When the O adatom on the Si-terminated ZrSi2(021) surface (axes c < a < b, 1.6 O atoms/nm², most stable site) is calculated with RPBE on rescaled rev-vdW-DF2 geometries (remark: the same calculation in rev-vdW-DF2 missed its lab check on pure metals), the adsorption energy of O relative to H2O(g) − H2(g) (negative = exothermic) is -1.08 eV.
We ran BEEF-vdW on rescaled rev-vdW-DF2 geometries on atomic H on the W(100) surface (1.2 H atoms/nm², most stable site) (remark: the same calculation in rev-vdW-DF2 missed its lab check on pure metals) and found that its adsorption energy per H atom with respect to H2 gas (negative when exothermic) is -0.79 eV.